r2SCAN+rVV10 run on shorted SrRuO3(001)/PbZr0.5Ti0.5O3(001)/SrRuO3(001) MFM stack (tetragonal P4mm ferroelectric, RuO2 electrode termination), 17 cation planes thick, ending in PbO, ordered alloy, cubic perovskite SrRuO3 strained to fit the film, abrupt single-domain model, planes counted from the interface that the polarization points away from (remark: not checked against measurements) finished: layer-resolved density of states at EF for cation layer 1 = 0.063 per eV per cation, layer-resolved density of states at EF for cation layer 2 = 0.011 per eV per cation, layer-resolved density of states at EF for cation layer 3 = 0.0014 per eV per cation, layer-resolved density of states at EF for cation layer 4 = 0.00027 per eV per cation, layer-resolved density of states at EF for cation layer 5 = 2.6e-05 per eV per cation, layer-resolved density of states at EF for cation layer 6 = 5.7e-06 per eV per cation